Simulation summary

r²SCAN gives tetragonal ThB2C2 (space group P4/mbm) (rich: C) a γ of the most easily formed face in its most favorable termination at the carbon-rich extreme of 1.17 J/m2 and an electron work function of the most easily formed surface with its most stable termination in the carbon-rich limit of 4.82 eV.